## YRuCo2Ga4 in R-3m
DFT-PBEsol results
volume: 15.1 Å³/atom

## Cr2Pd5Pt in I4/mmm
DFT-PBEsol results
remark: not the ground state
net moment: 0.64 μB/atom